r2SCAN meta-GGA gives LaK3Sb2O6 [P-3m1] a r2SCAN gap without the coupling of 3.42 eV. r2SCAN meta-GGA gives TaCsPS6 [P2_1/c] a r2SCAN gap without the coupling of 1.93 eV. r2SCAN meta-GGA gives BiNaKFr [P-3m1] a r2SCAN gap without the coupling of 0.31 eV. r2SCAN meta-GGA predicts that C32H26N2O2S4 [P-1] has a r2SCAN gap without the coupling of 0.85 eV. r2SCAN meta-GGA gives SnAg2RaSe4 [I222] a r2SCAN gap without the coupling of 0.55 eV. r2SCAN meta-GGA predicts that MgLa2O4 [I4/mmm] has a r2SCAN gap without the coupling of 2.87 eV. r2SCAN meta-GGA gives Sn2PtFeTa2 [I-42d] a r2SCAN gap without the coupling of 1.00 eV. r2SCAN meta-GGA predicts that CrSn3P6O24 [R3] has a r2SCAN gap without the coupling of 0.91 eV. r2SCAN meta-GGA gives C13H8BrClFNO [P-1] a r2SCAN gap without the coupling of 2.32 eV. r2SCAN meta-GGA gives ThP2O6F2 [P-3m1] a r2SCAN gap without the coupling of 5.67 eV. r2SCAN meta-GGA gives InBrCl4 [C2/c] a r2SCAN gap without the coupling of 2.83 eV. r2SCAN meta-GGA predicts that KPd2O3 [R-3m] has a r2SCAN gap without the coupling of 0.64 eV.